Simulation summary

We ran MACE-MPA-0 (machine-learned potential) on La₂CoCuSi₄ (Amm2, no. 38) and found that its polycrystalline shear modulus in the Voigt-Reuss-Hill approximation is 54.59 GPa, its VRH Young's modulus is 136.5 GPa, its polycrystalline Poisson's ratio ν (Hill average) is 0.251, its aggregate compressional wave velocity VP is 5.319 km s⁻¹, its vt (polycrystal) is 3.069 km s⁻¹ and its θD from the mean sound velocity is 384.5 K. We ran MACE-MPA-0 (machine-learned potential) on Mn₂Pt₃Ni₂ (Cm, no. 8) and found that its polycrystalline shear modulus in the Voigt-Reuss-Hill approximation is 61.90 GPa, its VRH Young's modulus is 166.5 GPa, its polycrystalline Poisson's ratio ν (Hill average) is 0.345, its aggregate compressional wave velocity VP is 4.368 km s⁻¹, its vt (polycrystal) is 2.125 km s⁻¹ and its θD from the mean sound velocity is 294.5 K.